Simulation summary

At the BEEF-vdW on rev-vdW-DF2 geometries level, an ordered monolayer of the carboxylic acid C9H18O2 (R-COOH → RCOO* + ½ H2, R = octyl) on clean Nb(110) (2-molecule cell, 3.72 molecules/nm²) (remark: not checked against measurements; a carboxylate has bent over, and binds through its carbon too) shows a ΔE_rxn per molecule (vs uncoated surface + gas, negative if favourable) of -3.19 eV.
At the PBEsol on HSE06 geometries level, a substitutional Hg impurity at the Sn site in cassiterite (stannic oxide) (charge 0, spin 1, about D2h symmetry, nucleus: Sn with 6 O at 2.06 to 2.07 Å, 5.73 Å from the atom with the most spin, mean of 8 alike) shows a spin density integrated over the atom's Voronoi cell of 0.000 electrons.
According to transition-state theory on PBE0-D3(BJ) on r²SCAN+rVV10 geometries, one H2O molecule in vitreous LaAlO3 (remark: not checked against measurements; a learned potential made the glass; for the intact gas, which may also react with the glass; may be too low, as a cell with no path isn't counted; uncertain by an order of magnitude or more; a real film may be far more permeable; in some cells the gas reacts beyond the saddle, or one of the path's saddles is unconfirmed, so the barrier may be too low, or a lower path may be missing) has a log10 of the molar gas permeability in mol·m⁻¹·s⁻¹·Pa⁻¹ at 200 °C for dilute gas, median from one cell of -33.6 and a log10 of the molar gas permeability in mol·m⁻¹·s⁻¹·Pa⁻¹ at 400 °C for dilute gas, median from one cell of -28.6.
At the r2SCAN level, an O atom (bonded to 2 In and 2 Zn; 3.30 Å from the defect) at an O vacancy (charge 0; the missing O was bonded to 2 In and 2 Zn; nearest metals In at 1.6 Å, In at 1.9 Å, Zn at 2.3 Å, Zn at 2.7 Å and Zn at 2.9 Å) in amorphous In-Ga-Zn oxide (In:Ga:Zn = 5:1:6) (remark: such values missed their lab check; a learned potential made the glass) shows a ¹⁷O C_Q of 2.77 MHz and a quadrupolar asymmetry parameter ηQ of 0.88.
At the RPBE//r²SCAN+rVV10 level, the reaction O-Zr(NEtMe)3* + H2O → O-Zr(NEtMe)2(OH)* + HNEtMe (co-reactant's ligand exchange; following O-H* + Zr(NEtMe)4 → O-Zr(NEtMe)3* + HNEtMe; the grafted Zr is bonded to one O and one OH of the surface) on hydroxylated h-La2O3(0001) with 10.0 OH/nm² (1.20 nm² slab cell) (remark: not checked against measurements) shows a precursor-state adsorption energy before reaction (negative = bound) of -0.25 eV, a reaction energy from separated reactants to separated products of -0.73 eV, an energy change from separated reactants to products still adsorbed on the surface of -0.80 eV and a desorption energy of the gaseous product of 0.07 eV.
At the r2SCAN level, a substitutional Cu impurity at the Ru site in ruthenium aluminide (RuAl) in Pm-3m, #221 (isostructural with CsCl, 108 atomic sites per supercell) shows a net Bader charge of copper of -0.72 e, a shortest Cu-Al interatomic distance of 2.64 angstrom, a displacement of Cu from the ideal lattice site of 0.00 angstrom, a coordination number of Cu of 14, a defect relaxation volume of -0.8 Å^3 and a one-third of the trace of the elastic dipole tensor of -1.0 eV.
At the r²SCAN on r²SCAN+rVV10 geometries level, a surface O atom (bonded to H and Si, and to Ni of the adsorbate; donating an H bond to O; 0.3 Å below the adsorbate-free surface's top heavy atom) beside the adsorbed product of the step O-Ni(C5H5)* + HCOOH → O-Ni(O2CH)* + CpH (earlier: NiCp2 binds at O-H and loses Cp as CpH) on (101) face of alpha-cristobalite SiO2 carrying 4.9 hydroxyls per square nanometre as single silanols (θ = 0.61 nm⁻²) (remark: the product may have lower forms) shows an initial-state Bader charge of O (no core hole) of -1.45 e and a Bader charge of O with the core hole (hole charge included) of -0.90 e.
At the r2SCAN level, interstitial vanadium diffusion in zirconium diboride (ZrB2) in P6/mmm, #191 shows a Bader charge on V in the most stable configuration of 0.57 e, a magnetic moment of the vanadium atom in the minimum-energy configuration of 0 Bohr magnetons, a relaxation volume in the lowest-energy state of 21.4 Å^3, a minimum V-Zr distance in the ground state of 1.90 angstrom and a minimum V-B distance in the ground state of 2.09 angstrom.
According to ωB97M-V//ωB97X-D3(BJ), the gas-phase reaction MoOF4 + SiCl(OSiH3)3 → MoOClF3 + SiF(OSiH3)3 (second reactant: a molecular model of a chloride; surface modeled: silica) (remark: not checked against measurements) has a reaction Gibbs free energy (T = 100 °C, p = 1 bar) of -30.2 kJ mol⁻¹, a reaction Gibbs free energy (T = 200 °C, p = 1 bar) of -31.0 kJ mol⁻¹, a reaction Gibbs free energy (T = 300 °C, p = 1 bar) of -31.9 kJ mol⁻¹ and a reaction Gibbs free energy (T = 400 °C, p = 1 bar) of -32.9 kJ mol⁻¹.
At the HSE06 on r²SCAN geometries level, an O atom (bonded to 2 In and 3 Zn at 1.91 to 2.43 Å) in amorphous In-Zn-O with In:Zn = 1:1 (non-defective cell, melt-quench realization 5) (remark: such values missed their lab check; a learned potential made the glass; the sign means little, as η is near 1) shows a ¹⁷O C_Q of 1.64 MHz.
At the r²SCAN on HSE06 geometries level, a substitutional Y impurity at the Al site complexed with the N self-interstitial in aluminum nitride (AlN) (charge +2, spin 1/2, about C1 symmetry, nucleus: Al with 4 N at 1.82 to 1.96 Å, 2.79 Å from the atom with the most spin) shows a ²⁷Al quadrupolar coupling constant of 18.3 MHz and a spin density integrated over the atom's Voronoi cell of 0.028 electrons.
At the r²SCAN+rVV10//rev-vdW-DF2 level, the reaction CH3CH(CH3)OH* → CH3CH(CH3)O* + H* on Ru(0001) precovered with 9.8 CO per nm² (1.02 nm² cell) (remark: the same calculation in rev-vdW-DF2 missed its lab check on clean surfaces' barriers; the barrier may be too high, as the path starts above the reactants' lowest state; any barrier to entering the layer is left out) shows an apparent activation barrier, referenced to the gas-phase reactant of -0.22 eV.
At the HSE06 on r²SCAN geometries level, cleavage on the (110) plane of BaZrO3 in Pm-3m (cubic perovskite structure, a cut that shares one atomic plane's atoms between the two sides, with O outermost on both sides) (remark: not checked against measurements) shows a work of cleavage into two relaxed (1×1) surfaces of 2.57 J/m².
At the r2SCAN level, dissolved Ru in aluminum (Al) in Fm-3m, #225 (remark: this method missed its lab check on differences between solutes) shows an equilibrium activation energy for diffusion by the vacancy mechanism, relative to its most stable site of 2.86 eV.
At the r²SCAN on r²SCAN+rVV10 geometries level, one Ar atom in vitreous Na2Si2O5 (remark: not checked against measurements; a learned potential made the glass) shows a median over 5 cells of the minimum solution energy (relative to the free gas, negative if bound) of 0.26 eV.
According to rev-vdW-DF2, an ordered monolayer of the alcohol C8H18O (R-OH → RO* + H*, R = octyl, H* on a surface anion) on bare RuO2(110) (5.1 molecules per nm², 2 per cell) (remark: not checked against measurements; r2SCAN+rVV10's magnetism here may be an artefact) has a work function of the unfunctionalized surface of 5.70 eV.
According to LAK on r²SCAN geometries, an O atom (neighbours Ga at 1.84 Å (which has 4 O), Zn at 1.90 Å (4 O), Zn at 1.96 Å (4 O); 3.99 Å from the defect) at an O vacancy holding two H (charge 0; as two H on metals; the missing O was bonded to 4 Zn; nearest metals Zn at 1.6 Å, Zn at 2.1 Å, Zn at 2.1 Å, Zn at 2.7 Å and Zn at 3.5 Å) in amorphous Ga-Zn oxide (Ga:Zn = 1:5) (remark: such values missed their lab check; a learned potential made the glass; includes a lasting rearrangement of the glass) has a ¹⁷O C_Q of 4.16 MHz and a quadrupolar asymmetry parameter ηQ of 0.53.
According to r²SCAN+rVV10//rev-vdW-DF2, TiI4* + SiCl3* → TiI3* + SiCl3I* on Ti5Si3(0001) (Si/Ti termination) (remark: the same calculation in rev-vdW-DF2 missed its lab check; run without spin, with rev-vdW-DF2's change with spin added; the program warned about an electronic state; the barrier may be too low, as DFT didn't follow the whole path) has a reaction barrier referenced to the separately adsorbed reactants of 1.72 eV.
At the LAK on r²SCAN geometries level, a Ga atom (bonded to 5 O; 3.68 Å from the defect) at an O vacancy with one H 3.9 Å away (charge -1; as H on metal; the missing O was bonded to 1 Ga and 3 Zn; the metals nearest to the vacant site are Ga at 1.6 Å, Zn at 1.6 Å, Ga at 2.0 Å, Ga at 3.2 Å and Ga at 3.3 Å) in amorphous oxide with a metal composition of In:Ga:Zn = 1:3:2 (remark: such values missed their lab check; a learned potential made the glass; it may ionize in a larger cell; metals trap two of the electrons, and in HSE06 such forms are almost never as stable as charge +1) shows a ⁷¹Ga quadrupolar coupling constant C_Q of 35.8 MHz.
According to harmonic transition-state theory on r²SCAN+rVV10//rev-vdW-DF2, the reaction Si2H6* → SiH3SiH2* + H* on Co/Si-terminated CoSi(100) precovered with 1.9 (EtCp) per nm² (1.56 nm² cell) (remark: the same calculation in rev-vdW-DF2 missed its lab check on clean surfaces' barriers; it may split as it lands; the slab's lower magnetic state isn't used) has a log10(k1/s⁻¹), forward step, T = 200 °C of 11.3, a log10(k1/s⁻¹), forward step, T = 300 °C of 11.7 and a log10(k1/s⁻¹), forward step, T = 400 °C of 11.9.
At the PBE0-D3(BJ) on r²SCAN+rVV10 geometries level, one Ne atom in vitreous La2Si2O7 (site of lowest insertion energy in one supercell, nearest atom of the unperturbed glass 2.68 Å from its center, tightest contact Ne–O 2.73 Å) (remark: not checked against measurements; a learned potential made the glass) shows an E(host + dissolved gas) − E(host) − E(free gas) of 0.00 eV.
At the r²SCAN on r²SCAN+rVV10 geometries level, intact adsorbed N2H4 on hydroxyl-covered monoclinic ZrO2(-111) with a bridging OH density of 4.5 × 10¹⁴ cm⁻² (θ = 0.75 nm⁻²) shows an adsorption-induced vacuum level shift ΔE_vac (relative to the surface without adsorbate) of -0.44 eV.
According to HSE06, interstitial H near the interface of nitrided SiO2 on Si(110) (0.5 Å into the amorphous SiO2 from interface 1, bonded to 1 N at charge +1, bonded to 1 Si at charge -1, Fermi level at the VBM of Si, against H2 molecules) (remark: one site in one model; not checked against measurements) has a ΔEf, charge state +1 of -0.40 eV and a ΔEf, charge state -1 of 2.21 eV.
At the harmonic transition-state theory on rev-vdW-DF2 level, the reaction SiH2I2* → SiH2I* + I* on Ni-terminated δ-Ni2Si(100) (axes b < a < c) precovered with 5.7 I per nm² (simulation cell of 1.05 nm² in the surface plane) (remark: this method missed its lab check on clean surfaces' barriers; a lower path, on which other bonds change too, may exist) shows a log10 of the reactive sticking coefficient at 300 °C, neglecting site blocking by the layer of -2.9.